the reactant complex of the gas-phase ligand exchange SiH3N(CH3)2 + Ga(CH3)3 → SiH2(CH3)(N(CH3)2) + GaH(CH3)2, singlet | ωB97X-D3(BJ) | distance between the Ga and H atoms that become bonded in the reaction: 3.28 angstrom | Ga-H MBO (bond formed on reaction): 0.00